Q: What does r2SCAN give for HgFeS4C4N4 in I-4, tetragonal?
A: The u_rms,∥c(N, 298 K) is 0.232 angstrom, the √⟨u_⊥c²⟩ of N at 298 K is 0.194 angstrom, the u_rms,∥c(S, 298 K) is 0.214 angstrom and the √⟨u_⊥c²⟩ of S at 298 K is 0.194 angstrom.

Q: What does r2SCAN+rVV10 give for PdAs2F12 in P-1, triclinic?
A: The u_rms(F) along a at 298 K is 0.145 angstrom, the b-axis RMS displacement of F at 298 K is 0.165 angstrom and the u_rms,∥c(F, 298 K) is 0.145 angstrom.

Q: What does r2SCAN+U give for ZnInMoF6 in P312?
A: The u_rms,∥c(F, 298 K) is 0.181 angstrom and the √⟨u_⊥c²⟩ of F at 298 K is 0.151 angstrom.

Task: estimate the r2SCAN result for SnZnCu2Se3S in P1, triclinic.
Answer: u_rms(Cu) along a at 298 K 0.132 angstrom, b-axis RMS displacement of Cu at 298 K 0.130 angstrom, u_rms,∥c(Cu, 298 K) 0.130 angstrom, u_rms(Zn) along a at 298 K 0.115 angstrom, b-axis RMS displacement of Zn at 298 K 0.115 angstrom and u_rms,∥c(Zn, 298 K) 0.114 angstrom

Task: estimate the r2SCAN result for gittinsite (ZrCaSi2O7).
Answer: u_rms(Si) along a at 298 K 0.061 angstrom, b-axis RMS displacement of Si at 298 K 0.067 angstrom, u_rms,∥c(Si, 298 K) 0.062 angstrom, u_rms(O) along a at 298 K 0.086 angstrom, b-axis RMS displacement of O at 298 K 0.086 angstrom and u_rms,∥c(O, 298 K) 0.089 angstrom

Task: estimate the r2SCAN+rVV10 result for AlGa2AsTe3 in Cm, monoclinic.
Answer: u_rms(As) along a at 298 K 0.096 angstrom, b-axis RMS displacement of As at 298 K 0.098 angstrom, u_rms,∥c(As, 298 K) 0.098 angstrom, u_rms(Te) along a at 298 K 0.105 angstrom, b-axis RMS displacement of Te at 298 K 0.121 angstrom and u_rms,∥c(Te, 298 K) 0.106 angstrom

Task: estimate the r2SCAN result for TiAg2SrS4 in I222, orthorhombic.
Answer: u_rms(Ti) along a at 298 K 0.114 angstrom, b-axis RMS displacement of Ti at 298 K 0.114 angstrom, u_rms,∥c(Ti, 298 K) 0.110 angstrom, u_rms(S) along a at 298 K 0.123 angstrom, b-axis RMS displacement of S at 298 K 0.130 angstrom and u_rms,∥c(S, 298 K) 0.143 angstrom

Task: estimate the r2SCAN+rVV10 result for In4HgAs4Se in R3m, rhombohedral.
Answer: u_rms,∥c(Se, 298 K) 0.118 angstrom and √⟨u_⊥c²⟩ of Se at 298 K 0.146 angstrom

Task: estimate the r2SCAN result for orthorhombic Cu2GeSe3 in Imm2, orthorhombic.
Answer: u_rms(Se) along a at 298 K 0.102 angstrom, b-axis RMS displacement of Se at 298 K 0.097 angstrom and u_rms,∥c(Se, 298 K) 0.099 angstrom

Q: What does r2SCAN+rVV10 give for SnCdCu2Te2Se2 in Fmm2, orthorhombic?
A: The u_rms(Se) along a at 298 K is 0.112 angstrom, the b-axis RMS displacement of Se at 298 K is 0.118 angstrom and the u_rms,∥c(Se, 298 K) is 0.113 angstrom.

Q: What does r2SCAN+U give for Ni2SrTeO6 in R3, rhombohedral?
A: The u_rms,∥c(O, 298 K) is 0.085 angstrom and the √⟨u_⊥c²⟩ of O at 298 K is 0.079 angstrom.

Task: estimate the r2SCAN+U result for V3NbO8 in Cm, monoclinic.
Answer: u_rms(Nb) along a at 298 K 0.060 angstrom, b-axis RMS displacement of Nb at 298 K 0.056 angstrom, u_rms,∥c(Nb, 298 K) 0.060 angstrom, u_rms(V) along a at 298 K 0.064 angstrom, b-axis RMS displacement of V at 298 K 0.064 angstrom and u_rms,∥c(V, 298 K) 0.066 angstrom